DFT results

We ran DFT-PBEsol on W substituting for Sn in RuSn2 (I4/mcm) (1 in 16) and found that its DOS within ~0.4 eV of E_F is 0.602 states/eV per atom.
When a neutral Sn vacancy in Ba3SnN (P63/mmc) (30-atom cell) is calculated with DFT (r2SCAN), the mean outward NN displacement Δr around the defect is 0.127 Å and the largest displacement of a host atom is 0.165 Å.